At the r2SCAN+rVV10 level, a surface Mo atom (bonded to 2 O and 10 Mo, and to N of the adsorbate; 1.1 Å below the adsorbate-free surface's top heavy atom) beside intact adsorbed benzotriazole on O(2×1)/Mo(110) with threefold-hollow adsorption at θ_O = 0.5 (surface coverage 0.89 nm⁻²) shows a d_min(Mo–O) of 2.05 Å, a longest Mo–O bond of 2.09 Å, a lower end of the Mo–Mo bond-length range of 2.64 Å, a maximum bond distance r_max(Mo–Mo) of 3.18 Å and a bond length between surface Mo and adsorbate N of 2.23 Å.